formula  symmetry  case  functional  remark  E_f [eV]
GeSSe  No. 5  neutral lithium interstitial, pure-element reservoirs, 36-atom supercell  WC  doubtful: it includes the strain energy of another functional's geometry  -1.23
SbFeSe3  R3  neutral Sb interstitial, 30-atom cell, from the pure elements  GGA-PBEsol  -  1.18
ordered Sc0.75Al0.25N  No. 166  neutral scandium-site vacancy (site 1 of 2), pure-element reservoirs, 32-atom supercell  r²SCAN  -  10.24
GeSi2C2Sn  No. 8  neutral germanium-site vacancy, pure-element reservoirs, 36-atom supercell  r²SCAN  -  1.39
NbMoAl6  No. 123  neutral oxygen interstitial, pure-element reservoirs, 32-atom supercell  GGA-PBE  -  -1.56
ordered Ge0.5Si0.5O2  No. 113  neutral silicon-site vacancy, pure-element reservoirs, 24-atom supercell  GGA-PBEsol  -  14.41
ScAl3O6  No. 8  neutral oxygen-site vacancy (next to 2 Al and 1 Sc), pure-element reservoirs, 30-atom supercell  MACE-MPA-0 (machine-learned potential)  -  7.30
InGa2AlAs4  P-4m2  neutral As vacancy (next to 2 Ga and 2 In), 64-atom cell, from the pure elements  r2SCAN+D3(BJ)  doubtful: it includes the strain energy of another functional's geometry  3.07
CsNC  Amm2  neutral N vacancy, 36-atom cell, from the pure elements  GGA-PBEsol  -  5.44
SrGa2  P6/mmm  neutral Ga vacancy, 24-atom cell, Ga-rich  rev-vdW-DF2  doubtful: it includes the strain energy of another functional's geometry  1.55
Al2SeS  -  neutral Se vacancy in a sheet, 36-atom cell, from the pure elements  SevenNet-0 (machine-learned potential)  -  2.06
B20 PtAl  P213  neutral Al-on-Pt antisite, 32-atom cell, Pt-rich  PET-MAD-S 1.6 (machine-learned potential)  -  4.12
Sb4SSe3Te2  No. 1  neutral selenium antisite on the tellurium site (site 2 of 2), pure-element reservoirs, 30-atom supercell  MS2  doubtful: it includes the strain energy of another functional's geometry  -0.12
ordered Al0.5Ga0.5N  No. 156  neutral aluminum antisite on the gallium site, pure-element reservoirs, 36-atom supercell  PBE+D3(BJ)  doubtful: it includes the strain energy of another functional's geometry  -1.97
CdZnSn2O6  No. 146  neutral cadmium-site vacancy, pure-element reservoirs, 40-atom supercell  GGA-PBE  doubtful: it includes the strain energy of another functional's geometry  5.63
Ga3P2As  No. 1  neutral phosphorus-site vacancy (site 3 of 4), pure-element reservoirs, 24-atom supercell  PBE+D3(BJ)  doubtful: it includes the strain energy of another functional's geometry  3.10
Cu6SeS5  P3m1  neutral S vacancy (site 2 of 5), 36-atom cell, from the pure elements  DFT-LDA  doubtful: it includes the strain energy of another functional's geometry  2.17
NbSiC2  No. 156  neutral carbon antisite on the silicon site, pure-element reservoirs, 36-atom supercell  MACE-MPA-0 (machine-learned potential)  -  4.15
Cu2InGaO4  No. 51  neutral indium-site vacancy, pure-element reservoirs, 32-atom supercell  DFT-LDA  doubtful: it includes the strain energy of another functional's geometry  5.94
Cs2SnCl6  Fm-3m  neutral H interstitial, 36-atom cell, from the pure elements  PET-OMat-S (machine-learned potential)  -  0.75
CdZn2Te3  No. 156  neutral zinc-site vacancy (site 2 of 2), pure-element reservoirs, 24-atom supercell  PBEsol+D3(BJ)  doubtful: it includes the strain energy of another functional's geometry  2.07
ZrTa2C3  No. 164  neutral carbon-site vacancy (next to 6 Ta), pure-element reservoirs, 24-atom supercell  PET-MAD-S 1.6 (machine-learned potential)  -  0.96
α-quartz GeO2  No. 154  neutral oxygen-site vacancy, 27-atom supercell, Ge-rich conditions  DFT-LDA  doubtful: it includes the strain energy of another functional's geometry  0.71
SnGeSi2O8  No. 5  neutral interstitial oxygen, pure-element reservoirs, 24-atom supercell  PBE+D3(BJ)  doubtful: it includes the strain energy of another functional's geometry  1.51